{"compound": "ZnTi2Ge3", "system": "(110) film, thickness ≈ 8 Å, indices referred to the ordered cell, Mn substituted for the outermost Ti", "method": "DFT (PBEsol)", "mean density of states in a window of roughly ±0.2 eV centred on EF [states/eV per atom]": 0.578, "spin polarisation near the Fermi level [%]": -8.95, "largest atomic spin magnetic moment [μB]": 2.847}
{"compound": "CdPb3Se3Te", "space_group": "R3m, No. 160", "system": "neutral antisite Te on the Se sublattice (Te_Se) (site 1 of 3), 32-atom supercell, referenced to the pure elements", "method": "TPSS", "remark": "doubtful: it includes the strain energy of another functional's geometry", "energy of formation [eV]": 0.49}
{"compound": "NaCl-type lanthanum antimonide", "system": "neutral La vacancy (V_La), 32-atom simulation cell, Sb-rich chemical potentials", "method": "PET-OMAD-S (machine-learned potential)", "energy of formation [eV]": 1.84}
{"compound": "AuCu3-type In3Tm", "method": "MS0", "net magnetic moment μ [μ_B/atom]": 0.37}
{"compound": "ZrRuSb", "space_group": "F-43m", "system": "(110) surface, 15.5 Å film", "method": "hybrid DFT (HSE06)", "remark": "doubtful: it includes the strain energy of another functional's geometry", "surface energy per unit area [J m-2]": 1.41}
{"compound": "FeInCu2Se4(100) surface", "space_group": "I-42m, No. 121", "system": "14.1 Å thick layer", "method": "DFT (r2SCAN)", "work function φ [eV]": 5.21}
{"compound": "CoRuSc6", "space_group": "I4/mmm, No. 139", "system": "neutral Sc vacancy (V_Sc) (4-fold site), 32 atoms per supercell", "method": "vdW-DF2", "mean density of states in a window of roughly ±0.4 eV centred on EF [states/eV per atom]": 1.263, "largest atomic spin magnetic moment [μB]": 0.003}
{"compound": "CuRh4Hf5", "space_group": "P4/mmm, No. 123", "method": "HISS", "mean density of states in a window of roughly ±0.2 eV centred on EF [states/eV per atom]": 0.520}
{"compound": "Al3Ir", "space_group": "Cmcm, No. 63", "method": "DFT (r2SCAN)", "volume per atom [Å3/atom]": 15.3}
{"compound": "RuIrCuAl", "space_group": "P4mm", "system": "(110) surface, 6.1 Å film", "method": "DFT (r2SCAN)", "work function φ [eV]": 4.91}
{"compound": "K3Na3Bi2", "space_group": "P3m1", "system": "(11-20) surface, 5.6 Å film", "method": "hybrid DFT (HSE06)", "ionization potential [eV]": 2.78}
{"compound": "perovskite NiLiH3", "system": "O dopant on a H site (O_H), site fraction 1/24", "method": "DFT (LDA)", "mean density of states in a window of roughly ±0.4 eV centred on EF [states/eV per atom]": 0.160}
{"compound": "Ga2SSe2", "space_group": "I4_1md, No. 109", "system": "neutral antisite S on the Se sublattice (S_Se), 50-atom supercell, referenced to the pure elements", "method": "hybrid DFT (HSE06)", "remark": "doubtful: it includes the strain energy of another functional's geometry", "energy of formation [eV]": -0.13}
{"compound": "Hf4NbC5", "space_group": "R-3m", "system": "N substituting for C (site 3 of 3), 1 in 20", "method": "DFT (r2SCAN)", "unit-cell parameter a [Å]": 3.254, "c-axis length [Å]": 39.87, "average of the 6 shortest interatomic distances from the doping site [Å]": 2.305, "atomic volume change ΔΩ/Ω0 [%]": -0.243}
{"compound": "Al5Ga3N4P4", "space_group": "Pm, No. 6", "system": "Hg dopant on a Ga site (Hg_Ga) (next to 3 N and 1 P), site fraction 1/6", "method": "hybrid DFT (HSE06)", "computed HOMO-LUMO energy gap ΔEHL [eV]": 0.000}
{"compound": "GaFeCsF6", "space_group": "P312, No. 149", "system": "neutral native Ga interstitial (Ga_i), 27-atom supercell, referenced to the pure elements", "method": "optPBE-vdW", "remark": "doubtful: it includes the strain energy of another functional's geometry", "energy of formation [eV]": 2.31}